Calculated properties

At the DFT-r2SCAN level, tin monoxide (SnO) (P213, no. 198) shows an enthalpy of formation of -1.25 eV atom⁻¹. In the lab, SnO (P4/nmm) shows a formation enthalpy of -68.4 kcal/mol (single crystal, 298 K).

At the DFT-r2SCAN level, intermetallic NiPtSn2 (P-3m1, no. 164) shows an enthalpy of formation of -0.43 eV atom⁻¹.

At the r2SCAN+rVV10 level, Pb2OS (C2/c, no. 15) shows an enthalpy of formation of -0.93 eV atom⁻¹.

At the DFT-r2SCAN level, potassium pentavanadate (K3V5O14) (P31m, no. 157) shows an enthalpy of formation of -2.54 eV atom⁻¹.

At the DFT-r2SCAN level, the samarium iridium boride SmIr4B4 (P42/n, no. 86) shows an enthalpy of formation of -0.64 eV atom⁻¹.

At the r2SCAN+rVV10 level, β-zirconium monosilicide (Cmcm, no. 63) shows an enthalpy of formation of -1.00 eV atom⁻¹. In the lab, ZrSi (phase not stated) shows a formation enthalpy of -35.3 kcal/mol, or -0.765 eV/atom (298 K).

At the DFT-PBEsol level, gamma′-trinickel aluminide shows an enthalpy of formation of -0.44 eV atom⁻¹. In the lab, it shows a formation enthalpy of -150.8 kJ/mol, or -0.3907 eV/atom (298 K).

According to DFT-r2SCAN, the lithium magnesium ruthenium germanide LiMgRuGe (F-43m, no. 216) has an enthalpy of formation of -0.23 eV atom⁻¹.